DFT results

| Compound | Case | Functional | Remark | Result |
|---|---|---|---|---|
| clean silicon (001) surface with a 2×1 reconstruction | neutral In atom on Si's site, periodic surface cell, 2.36 nm² | r2SCAN+rVV10 | includes a rearrangement of the surface | mean length of the In atom's bonds to the host (in the fourth atomic layer (under a dimer row)) 2.68 Å |
| clean (11-20) AlN | neutral In atom on Al's site, slab area 1.07 nm² per cell | r2SCAN+rVV10 | - | mean length of the In atom's bonds to the host (in the top atomic layer) 2.09 Å; mean length of the In atom's bonds to the host (in the second atomic layer) 2.12 Å; mean length of the In atom's bonds to the host (in the third atomic layer) 2.11 Å; mean length of the In atom's bonds to the host (in the fourth atomic layer) 2.10 Å; mean length of the In atom's bonds to the host (in the fifth atomic layer) 2.10 Å |